DFT results

We ran optB86b-vdW on r2SCAN geometries on the Cu interstitial in Ta$_{2}$AlC (P6$_{3}$/mmc, no. 194) (remark: not checked against measurements) and found that its solution energy of Cu relative to bulk Cu is 0.71 eV.

When a Ga dangling bond (backed by three N) with added H near the interface of Al2O3 on Al0.25Ga0.75N(0001) (d = 0.8 Å into Al$_{0.25}$Ga$_{0.75}$N, interface 1: Ga-polar Al$_{0.25}$Ga$_{0.75}$N(0001)/Al$_{2}$O$_{3}$) is calculated with HSE06 (remark: one site in one model; a lower structure may be missing; the passivant doesn't stay bonded at the defect; the defect moves or rebonds away from this site; this method missed its lab check), the (+2/0) charge transition level above the VBM of Al$_{0.25}$Ga$_{0.75}$N is 1.51 eV.

When an Ag-for-Ga substitution in wurtzite gallium mononitride (P6$_{3}$mc, no. 186) (most stable geometry for each charge state) is calculated with r2SCAN (remark: not checked against measurements), the ΔV$_{rel}$ (q = -2, E$_{F}$ = E$_{V}$) is 9.4 Å3, the charge-state -2 relaxation volume, Fermi level pinned to the conduction band edge is -2.1 Å3, the biaxial strain coefficient of the formation energy ((001) plane, tensile strain positive) in charge state -2, Fermi energy at the valence-band maximum is -114 meV/% and the linear coefficient of E$_{f}$(ε) for uniaxial stress in the [100] direction, ε > 0 in tension, charge state -2, ε$_{F}$ at the VBM is -38 meV/%.

We ran rev-vdW-DF2 on O$_{2}$* → 2 O* on C$_{2}$H$_{5}$-precovered Ru(0001) (5.9 C$_{2}$H$_{5}$/nm²) (cell cross-section 1.02 nm^2) (remark: this method missed its lab check on clean surfaces' barriers; no saddle was found on the path) and found that its maximum energy along the proposed path relative to the separately adsorbed products is 3.93 eV.